First-principles data

crystal; space group; method; computed band gap [eV]; experiment
α-CdCs2I4; -; hybrid DFT (HSE06); 3.77; -
AlPt3; Fm-3m, no. 225; DFT (r2SCAN); 0.00; -
ClNO6; C2/c, no. 15; hybrid DFT (HSE06); 3.75; -
monoclinic CrO4Sr; -; hybrid DFT (HSE06); 4.27; band gap = 2.44 eV
AcLiTe2; R-3m, no. 166; hybrid DFT (HSE06); 1.86; -
Na2MgS2; P3m1; hybrid DFT (HSE06); 3.29; -
Al4Pu; Imma, no. 74; DFT (r2SCAN); 0.00; -
CsNO2; Cmcm, no. 63; hybrid DFT (HSE06); 4.12; -
SrCd2Br6; R-3; vdW-DF3-opt2; 2.81; -
LaP2Pd2; I4/mmm, no. 139; DFT (r2SCAN); 0.00; -
CeTh2O6; I4/mmm; hybrid DFT (HSE06); 3.39; -
CsF6KMg2; Fm-3m, no. 225; hybrid DFT (HSE06); 8.90; -
AlGaTe5; I-4, no. 82; hybrid DFT (HSE06); 1.77; -
half-Heusler AsIrTi; -; r2SCAN+rVV10; 1.18; -
LuCuGa3; I4mm; DFT (r2SCAN); 0.00; -
Au3ClI2; Cmme, no. 67; hybrid DFT (HSE06); 2.17; -